DFT results

Crystal & Case & Functional & Remark & O-O bond length [Å] & Highest harmonic wavenumber of the defect's atoms, with the host held [cm-1] & Mean Bader charge of that O [e] \\
\hline
low-density amorphous InGaZnO$_{4}$ (5.53 g/cm³) containing one interstitial O$_{2}$ molecule & charge -1, as a superoxide ion, with O bonded to Zn at 2.17 Å, and O bonded to Zn at 2.01 Å & r²SCAN & a learned potential made the glass; in a larger cell the conduction band may take its electrons & 1.330 & 1170 & -0.41 \\